Simulation summary

formula	system	method	remark	result
HCl on Si/Ti-terminated Ti5Si3(0001)	-	rev-vdW-DF2	the program warned about an electronic state	ΔZPE of adsorption 0.04 eV; sum of net atomic Bader charges over the adsorbate -0.03 e; change in work function due to adsorption of one adsorbate per 1.44 nm² -0.32 eV; highest harmonic wavenumber of the adsorbate 2685 cm⁻¹
surface-bound AlH2(acac) on Ni(111)	acac: acetylacetonate	rev-vdW-DF2	a bond is so stretched that an adsorbate may be little more than its pieces; a pose with a barely broken bond is lower; some starts fell apart, so it may be short-lived	ΔZPE of adsorption -0.07 eV; sum of net atomic Bader charges over the adsorbate 0.19 e; change in work function due to adsorption of one adsorbate per 0.85 nm² -1.18 eV; highest harmonic wavenumber of the adsorbate 3042 cm⁻¹
SiH3N(C(CH3)(NCH3))(CH3) adsorbed on Co/Si-terminated CoSi(100)	-	rev-vdW-DF2	some starts fell apart, so it may be short-lived	ΔZPE of adsorption 0.04 eV; sum of net atomic Bader charges over the adsorbate -0.21 e; change in work function due to adsorption of one adsorbate per 1.17 nm² -1.27 eV; highest harmonic wavenumber of the adsorbate 3047 cm⁻¹
ZrF4 adsorbed on Si-terminated ZrSi2(021) (axes c < a < b)	-	rev-vdW-DF2	-	ΔZPE of adsorption 0.02 eV; sum of net atomic Bader charges over the adsorbate -0.60 e; change in work function due to adsorption of one adsorbate per 0.92 nm² 0.60 eV; highest harmonic wavenumber of the adsorbate 638 cm⁻¹